DFT results

- InGaZnO₄ (P2/m, no. 10), vacancy–H defect pair (Vac_O–Hᵢ), ordered cation arrangement, at the O site with 3 In and 1 Zn nearest neighbours, mean distance 2.12 Å, net magnetization 1 μB in charge state +2 and 0 μB in charge state +1, metastable structure in charge state +1: HISS (remark: one charge is never the lowest (negative U); the pair isn't bound at some charges; such values missed their lab check) vertical PL energy, conduction band electron captured by the defect at q = +2 0.07 eV, vertical optical transition energy for electron ionization at q = +1 2.58 eV, Eem for hole capture at q = +1 (vertical, if radiative) 1.46 eV, vertical excitation energy from the VBM to the defect level, initial charge state +2 3.98 eV
- isolated neutral N–Y diatomic system, lowest electronic state found, relative to the separated-atom limit: scalar-relativistic r²SCAN (remark: not checked against measurements) two-body interaction energy at 0.45 Å separation 792.7 eV, two-body interaction energy at 0.5 Å separation 589.5 eV, two-body interaction energy at 0.6 Å separation 343.2 eV, two-body interaction energy at 0.7 Å separation 202.9 eV, two-body interaction energy at 0.8 Å separation 118.4 eV, two-body interaction energy at 0.9 Å separation 67.76 eV